Simulation summary

At the PBEsol on HSE06 bands with spin–orbit coupling level, HfSnS4 (space group P3m1) (-1.5% equibiaxial strain in (0001)) (remark: doubtful) shows a hole mobility at 300 K (normal to the strained plane) of 0.220 cm²/(V s).